With r2SCAN+rVV10, we obtain for the reaction SiCl4(g) → SiCl3* + Cl* (dissociative adsorption) at two bonded surface atoms (bare Si and bare Si) on otherwise H-covered Si(110) (1.25 nm² cell) a length of the new Si-Si bond in the product of 2.40 Å and a length of the new Cl-Si bond in the product of 2.09 Å.